{"compound": "(111) face of bare copper", "system": "ordered monolayer of the alkyne C12H5F17 (R-C≡CH → RCC* + ½ H2, R = 1H,1H,2H,2H-perfluorodecyl), 2-molecule cell, 3.64 molecules/nm²", "method": "rev-vdW-DF2", "remark": "this kind of calculation missed its lab check; such changes were mostly too negative", "work function change upon coating [eV]": -0.11}
{"compound": "bare Ru(0001)", "system": "ordered monolayer of the phosphonic acid C6H7O3P (R-PO(OH)2 → RPO3* + H2, R = phenyl), 4.54 molecules per nm², 2 per cell", "method": "optB88-vdW on rev-vdW-DF2 geometries", "remark": "this kind of calculation missed its lab check; such changes were mostly too negative; noisy by about 0.05 eV", "work function change upon coating [eV]": -1.29}
{"compound": "adsorbate-free anatase TiO2(101)", "system": "ordered monolayer of the phosphonic acid C4H11O3P (R-PO(OH)2 → RPO3H* + H*, R = butyl, H* on a surface anion), 2-molecule cell, 5.17 molecules/nm²", "method": "optB88-vdW on rev-vdW-DF2 geometries", "remark": "this kind of calculation missed its lab check; such changes were mostly too negative; protons moved, so the layer isn't quite the equation's product", "coating-induced work function change Δφ from the vacuum level shift under flat-band conditions [eV]": -1.51}
{"compound": "bare α-Al2O3(0001)", "system": "ordered monolayer of the thiol C12H26S (R-SH → RS* + H*, R = dodecyl, H* on a surface anion), 5.11 molecules per nm², 1 per cell", "method": "BEEF-vdW on rev-vdW-DF2 geometries", "remark": "this kind of calculation missed its lab check; such changes were mostly too negative", "coating-induced work function change Δφ from the vacuum level shift under flat-band conditions [eV]": 0.77}
{"compound": "(110) face of bare tungsten", "system": "ordered monolayer of the carboxylic acid C11H5F17O2 (R-COOH → RCOO* + ½ H2, R = 1H,1H,2H,2H-perfluorodecyl), 1-molecule cell, 3.54 molecules/nm²", "method": "optB88-vdW on rev-vdW-DF2 geometries", "remark": "this kind of calculation missed its lab check; such changes were mostly too negative; noisy by about 0.05 eV; a carboxylate has bent over, and binds through its carbon too", "work function change upon coating [eV]": 0.88}
{"compound": "(110) face of bare molybdenum", "system": "ordered monolayer of the phosphonic acid C2H7O3P (R-PO(OH)2 → RPO3H* + ½ H2, R = ethyl), 2-molecule cell, 4.09 molecules/nm²", "method": "r2SCAN+rVV10 on rev-vdW-DF2 geometries", "remark": "this kind of calculation missed its lab check; such changes were mostly too negative", "work function change upon coating [eV]": -2.69}
{"compound": "bare Au(111)", "system": "ordered monolayer of the thiol C7H8S (R-SH → RS* + ½ H2, R = benzyl), 3.43 molecules per nm², 1 per cell", "method": "rev-vdW-DF2", "remark": "this kind of calculation missed its lab check; without the metal adatoms that real thiolates bind; such changes were mostly too negative; without the herringbone reconstruction", "work function change upon coating [eV]": -1.28}
{"compound": "bare Cu2O(111) surface", "system": "ordered monolayer of the phosphonic acid C11H25O4P (R-PO(OH)2 → RPO3H* + H*, R = 11-hydroxyundecyl, H* on a surface anion), 3-molecule cell, 4.84 molecules/nm²", "method": "r2SCAN+rVV10 on rev-vdW-DF2 geometries", "remark": "this kind of calculation missed its lab check; such changes were mostly too negative; a non-stoichiometric surface may be more stable; not every molecule is bonded to the surface; protons moved, so the layer isn't quite the equation's product; includes a rearrangement of the surface", "coating-induced work function change Δφ from the vacuum level shift under flat-band conditions [eV]": -0.13}
{"compound": "Si(111):H (1 H per topmost Si)", "system": "ordered monolayer of the alkyne C6H10 (Si-H* + R-C≡CH → Si-CH=CHR*, R = butyl), 2-molecule cell, 3.91 molecules/nm²", "method": "r2SCAN+rVV10 on rev-vdW-DF2 geometries", "remark": "this kind of calculation missed its lab check; such changes were mostly too negative", "coating-induced work function change Δφ from the vacuum level shift under flat-band conditions [eV]": -1.04}
{"compound": "(-111) face of bare monoclinic HfO2", "system": "ordered monolayer of the thiol C4H10S (R-SH → RS* + H*, R = butyl, H* on a surface anion), 1-molecule cell, 2.29 molecules/nm²", "method": "r2SCAN+rVV10 on rev-vdW-DF2 geometries", "remark": "this kind of calculation missed its lab check; such changes were mostly too negative", "coating-induced work function change Δφ from the vacuum level shift under flat-band conditions [eV]": -0.76}
{"compound": "(111) face of bare silver", "system": "ordered monolayer of the thiol C12H26S (R-SH → RS* + ½ H2, R = dodecyl), 2-molecule cell, 5.56 molecules/nm²", "method": "rev-vdW-DF2", "remark": "this kind of calculation missed its lab check; without the metal adatoms that real thiolates bind; such changes were mostly too negative", "work function change upon coating [eV]": -0.94}
{"compound": "bare TiN(100) surface", "system": "ordered monolayer of the phosphonic acid C12H27O3P (R-PO(OH)2 → RPO3H* + ½ H2, R = dodecyl), 1-molecule cell, 3.74 molecules/nm²", "method": "rev-vdW-DF2", "remark": "this kind of calculation missed its lab check; such changes were mostly too negative", "work function change upon coating [eV]": 0.46}
{"compound": "(0001)-oriented alpha-quartz SiO2 substrate with 9.7 geminal surface hydroxyls per nm²", "system": "ordered monolayer of the aminosilane C15H35NOSi (O-H* + R-SiMe2(NMe2) → O-SiMe2R* + HNMe2, R = 11-hydroxyundecyl), 2-molecule cell, 3.25 molecules/nm²", "method": "BEEF-vdW on rev-vdW-DF2 geometries", "remark": "this kind of calculation missed its lab check; such changes were mostly too negative", "coating-induced work function change Δφ from the vacuum level shift under flat-band conditions [eV]": -0.92}
{"compound": "(001) face of bare monoclinic WO3", "system": "ordered monolayer of the thiol C10H5F17S (R-SH → RS* + H*, R = 1H,1H,2H,2H-perfluorodecyl, H* on a surface anion), 1-molecule cell, 1.84 molecules/nm²", "method": "optB88-vdW on rev-vdW-DF2 geometries", "remark": "this kind of calculation missed its lab check; such changes were mostly too negative; protons moved, so the layer isn't quite the equation's product", "coating-induced work function change Δφ from the vacuum level shift under flat-band conditions [eV]": -0.51}